Calculated properties

barium bismuth niobium oxide (Ba2BiNbO6) (C2/c), substitutional Zr on the Bi site (Zr_Bi), 1-in-4 replacement / DFT (PBEsol) / ΔE_sub -5.36 eV
Ru2YCP (Cmcm) / HSE06 hybrid DFT (remark: doubtful: it includes the strain energy of another functional's geometry) / enthalpy of formation -0.85 eV/atom
Au4CuGa intermetallic, (010)-oriented slab, t_film ≈ 11 Å, surface ∥ parent {001}_tet, Ag replacing the outermost Au / DFT (PBEsol) (remark: doubtful) / work function Φ 4.39 eV
ordered Cd0.75Zn0.25Se (Pm), substitutional Sb on the Cd site (Sb_Cd) (site 1 of 3), 1-in-12 replacement / r2SCAN meta-GGA / a-axis length 7.065 Å / lattice constant b 4.207 Å / c 7.377 Å / average distance from the dopant site to its 4 nearest neighbors 2.825 Å / change in average atomic volume 0.676 %
lithium palladium zinc oxide (Li2PdZnO4) (P2/m) / DFT-LDA / CBM effective mass 1.41 m_0
RbAlSbH (R3m), (11-20) surface, 4.4 Å film / sX-LDA / IP 4.01 eV
yttrium scandium selenide (Y4ScSe7) (Cm), neutral antisite Sc on the Y sublattice (Sc_Y) (site 3 of 4), 36 atoms per supercell / r2SCAN meta-GGA / average outward displacement of the defect's nearest neighbors -0.044 Å / maximum host-atom displacement 0.128 Å
In3Ga3AlAs7 (P1), neutral Al-on-As antisite (site 5 of 7), 28-atom cell, from the pure elements / DFT-LDA (remark: doubtful: it includes the strain energy of another functional's geometry) / E_form 2.17 eV
CaAu10Ag2 (P-1) / DFT (PBEsol) (remark: doubtful) / DOS within ~0.4 eV of EF 0.254 states/eV per atom
Ca2Pd6Sn intermetallic (P-3) / r²SCAN+D3(BJ)-ATM / DOS within ~0.4 eV of EF 0.359 states/eV per atom
Bi5SbS3Te6, substitutional Se on the Te site (Se_Te) (site 2 of 6) in a sheet, 1-in-12 replacement / HSE06 hybrid DFT (remark: doubtful) / electron affinity χ 4.30 eV
FeCoPd4Ni10 intermetallic (C2/m) / DFT (PBEsol) / magnetic moment per atom 0.74 Bohr magnetons per atom
CaPS3, neutral antisite S on the P sublattice (S_P) in a sheet, 40 atoms per supercell / HISS / calculated maximum gap around the Fermi energy 1.840 eV / calculated ε(lowest unoccupied) − ε(highest occupied) 1.810 eV / M_tot per cell 1 μ_B / largest local spin magnetic moment μ_spin 0.164 μ_B
Sn3Si6C (Imm2) / DFT (PBEsol) / DOS within ~0.2 eV of EF 0.132 states/eV per atom / shear modulus (VRH average) 42.99 GPa / VRH-averaged elastic modulus E 109.4 GPa / VRH Poisson's ratio 0.273 / empirically predicted hardness HV 6.492 GPa / longitudinal sound velocity vl (polycrystalline) 5.764 km/s
RbLiMoO4 (P63) / DD-r²SCANH / calculated bandgap 8.63 eV
VWSn intermetallic (I4/mmm), (110) surface, 6.7-Å-thick slab / HISS (remark: doubtful: it includes the strain energy of another functional's geometry) / surface energy γ 1.59 J m⁻²
Au8Cu4Bi intermetallic (C2/m), neutral Au-site vacancy (V_Au) (site 1 of 4), 26 atoms per supercell / vdW-DF-C09 / DOS within ~0.4 eV of EF 0.340 states/eV per atom
molybdenum zinc indium fluoride (MoZnInF6) (P312), (11-20) surface, 11.0-Å-thick slab / r²SCAN+rVV10 / calculated bandgap 1.67 eV
Al3CuNiPdY3 (P3) / r²SCAN+rVV10 / DOS within ~0.4 eV of EF 0.645 states/eV per atom
zinc(II) sulfide (P3m1), substitutional Sn on the S site (Sn_S) (site 8 of 8), 1-in-24 replacement / r2SCAN meta-GGA / M_tot per cell 2 μ_B / largest local spin magnetic moment μ_spin 0.371 μ_B
manganese iron germanide (MnFe2Ge), (110)-oriented slab, thickness ~8 Å, Ru replacing the outermost Fe atoms / DFT (PBEsol) (remark: doubtful: the cells may be in different spin or electronic states, so their differences needn't come from the stated change) / DOS within ~0.2 eV of EF 1.024 states/eV per atom / spin polarization near the Fermi level 1.62 % / largest local spin magnetic moment μ_spin 2.136 μ_B
tin zirconium bromide (SnZrBr6) (C2/m) / HISS+SOC / calculated bandgap 2.93 eV
SnMg4GeO8 (Cm) / WC (remark: doubtful: it includes the strain energy of another functional's geometry) / enthalpy of formation -2.29 eV/atom
Al5In2P3Sb4 (Cm), neutral antisite Al on the P sublattice (Al_P) (next to 1 Al and 3 In), 42 atoms per supercell / PBEsol0 (remark: doubtful: the moment doesn't fit the electron count, so bands are partly filled on this k-mesh) / calculated ε(lowest unoccupied) − ε(highest occupied) 0.000 eV / M_tot per cell 1 μ_B / largest local spin magnetic moment μ_spin 0.103 μ_B
niobium tin sulfide (NbSn2S6) (R-3), neutral Li interstitial defect (Li_i), 36 atoms per supercell / rVV10 / DOS within ~0.4 eV of EF 0.281 states/eV per atom
AlB2-type TaB2 (P6/mmm), (11-20) surface, 7.7 Å film / DFT (PBEsol) / surface energy γ 2.66 J m⁻²
platinum copper germanide (Pt4Cu5Ge) (P-1), (100) surface, 8.5-Å-thick slab / N12 (remark: doubtful: it includes the strain energy of another functional's geometry) / surface energy γ 1.77 J m⁻²
RuRhCoAl intermetallic (P3m1), (11-20) surface, 4.1-Å-thick slab / r2SCAN meta-GGA / mean nearest-neighbour distance 2.450 Å / film thickness (nucleus to nucleus) 2.905 Å / minimum interatomic distance 2.311 Å
orthorhombic magnesium tetraboride (#62), copper incorporated on the boron sublattice (6-fold site), substituted fraction x = 1/32 / TM / ΔE_sub 2.95 eV
B2PAs (I-42d) / DFT (PBEsol) / calculated bandgap 1.07 eV
Cd3O2S (Cc), (010) surface, 17.0-Å-thick slab / HSEsol / electron affinity χ 5.16 eV
tungsten titanium iridium oxide (WTi2IrO8) (Cmm2), neutral Ti-site vacancy (V_Ti) (site 2 of 2), 24-atom cell, chemical potentials of the pure elements / optB88-vdW (remark: doubtful: it includes the strain energy of another functional's geometry) / E_form 8.36 eV